## TaMoSe4 (Cm), sheet, 3 layers
r²SCAN+rVV10 results
average distance from each atom to its closest neighbor: 2.551 Å
thickness d from the bottommost to the topmost atom: 16.17 Å
average interlayer spacing: 6.412 Å